First-principles data

Task: estimate the ωB97M-V with measured sublimation enthalpies and rev-vdW-DF2's formation energy of the solid result for the reaction Ni(iPr-dad)2(g) + Al(CH3)3(g) → NiAl(s) + 4 CH3CH(CH3)NCH2(g) + 2/3 CH3CCH(g) + 1/2 C2H4(g) + 1/6 H2(g) (iPr-dad: 1,4-diisopropyl-1,4-diazabutadiene) (remark: this method missed its lab check).
Answer: reaction enthalpy at 298 K 1.30 eV

Q: What does ωB97M(2) with measured sublimation enthalpies give for the reaction WO2Cl2(g) + 3/2 N2H4(g) → W(s) + 3/2 N2(g) + 2 HCl(g) + 2 H2O(g) (remark: the same calculation in ωB97M-V missed its lab check)?
A: The reaction enthalpy at 298 K is -0.62 eV.

Q: What does ωB97M(2) with measured sublimation enthalpies give for the reaction Rh(acac)3(g) + 15/16 Si2H6(g) → Rh(s) + 15/8 SiH3OC(CH3)(CHC(CH3)(O))(g) + 9/8 CHCOH(g) + 1.406 C2H4(g) + 9/16 CO2(g) (acac: acetylacetonate) (remark: the same calculation in ωB97M-V missed its lab check)?
A: The reaction enthalpy at 298 K is 2.85 eV.

Task: estimate the CCSD(T) with measured sublimation enthalpies and rev-vdW-DF2's formation energy of the solid result for the reaction 8 Ti(CH3)Cl3(g) + SiCl4(g) + 4 H2(g) → TiSi(s) + 7 TiCl4(g) + 8 CH4(g).
Answer: reaction enthalpy at 298 K -7.48 eV